Calculated properties

formula  symmetry  case  theory  E$_{vac}$ − E$_{VBM}$ [eV]
CdZn4S2Se3  R3m  (11-20) surface, 6.0 Å film  HISS  6.73
tetragonal BiSr$_{4}$Te$_{2}$Br  I4/mmm, No. 139  (100) facet, 16.4 Å thick  r2SCAN+D3(BJ)-ATM  3.69